Simulation summary

Within r²SCAN+rVV10, C10H4ClNO2S2 (Pnma) is found to have a c-axis hole effective mass of 1.3 m₀, a hole effective mass along b of 3.5 m₀ and an a-axis hole effective mass of 3.9 m₀.